## Cu2K3RbAs2 (space group No. 6)
DFT-HSE06 results
calculated least direct gap: 1.89 eV
calculated band gap with spin-orbit coupling: 1.80 eV

## PuLiBr5 (space group No. 15)
r²SCAN+rVV10 results
magnetic moment: 0.57 μB per atom